Formula & Symmetry & System & Functional & Remark & Formation energy E_f [eV] \\
\hline
orthorhombic Cd3MgO4 & Cmmm, no. 65 & point defect V_Cd^{×} (site 1 of 2), 32-atom simulation cell, with respect to the elemental phases & LDA & doubtful: it includes the strain energy of another functional's geometry & 3.38 \\
orthorhombic As3SSn4 & Cmmm, no. 65 & point defect B_i^{×}, 32-atom simulation cell, with respect to the elemental phases & PBEsol & - & 1.72 \\
hexagonal MoN2Zn & P6_3mc, no. 186 & point defect Zn_Mo^{×}, 32-atom simulation cell, with respect to the elemental phases & optB88-vdW & doubtful: it includes the strain energy of another functional's geometry & 5.56 \\
Ti6PtNiSi8 & Pm & neutral Ti vacancy (site 2 of 6), 32-atom cell, from the pure elements & PET-MAD-S 1.6 (machine-learned potential) & - & 3.12 \\
tetragonal CaIn9La2 & P4/mmm, no. 123 & point defect V_La^{×}, 24-atom simulation cell, with respect to the elemental phases & MS0 & doubtful: it includes the strain energy of another functional's geometry & 3.08 \\
rhombohedral Al7As6InP2 & R3m, no. 160 & point defect V_Al^{×} (site 7 of 7), 48-atom simulation cell, with respect to the elemental phases & r²SCAN & - & 4.70 \\
tetragonal Al4PdPt3Sr2 & P-4m2, no. 115 & point defect Al_Pt^{×} (4-fold site), 30-atom simulation cell, with respect to the elemental phases & PBEsol & - & 1.86 \\
tetragonal AgZnZr4 & P4/mmm, no. 123 & point defect Zn_Zr^{×} (13-fold site), 24-atom simulation cell, with respect to the elemental phases & r²SCAN+D3(BJ)-ATM+SOC & doubtful: it includes the strain energy of another functional's geometry & 0.22 \\